Simulation summary

Formula; Symmetry; Case; Theory; Mean bond length at the Lu site for 15-fold coordination [Å]
orthorhombic LuHfMnNi2; Pmmm; 1/1 SL; r²SCAN; 3.064